PBE run on Sc3RhC4 [C2/m, No. 12] finished: theoretical density = 5.08 g/cm³, decomposition energy (negative if stable) = -11 meV per atom, E_coh = 6.70 eV/atom, electronic density of states at the Fermi level N(E_F) = 0.22 per eV per atom
r2SCAN run on alpha-NaVO2 finished: theoretical density = 4.27 g/cm³
PBE run on LaIrSi2 [Cmcm, No. 63] finished: theoretical density = 8.21 g/cm³, decomposition energy (negative if stable) = -4 meV per atom, E_coh = 6.11 eV/atom, electronic density of states at the Fermi level N(E_F) = 0.51 per eV per atom
PBE run on Mg2NiGa [F-43m, No. 216] finished: theoretical density = 4.69 g/cm³, decomposition energy (negative if stable) = 149 meV per atom, E_coh = 2.72 eV/atom, electronic density of states at the Fermi level N(E_F) = 0.32 per eV per atom
r2SCAN run on Y3PtIn5 [P-62m, No. 189], spin polarisation off finished: theoretical density = 7.95 g/cm³, E_coh = 4.13 eV/atom, electronic density of states at the Fermi level N(E_F) = 0.269 per eV per atom
r2SCAN run on SnRuSe [Pmn2_1, No. 31] finished: theoretical density = 8.44 g/cm³, decomposition energy (negative if stable) = 9 meV per atom, E_coh = 4.36 eV/atom
r2SCAN run on YFe4Zn8 [I4/mmm, No. 139] finished: theoretical density = 7.30 g/cm³, decomposition energy (negative if stable) = 112 meV per atom, E_coh = 2.75 eV/atom, electronic density of states at the Fermi level N(E_F) = 0.59 per eV per atom
optB86b-vdW run on YTi3Se [P4/nmm, No. 129] finished: theoretical density = 5.52 g/cm³, decomposition energy (negative if stable) = 91 meV per atom, electronic density of states at the Fermi level N(E_F) = 0.75 per eV per atom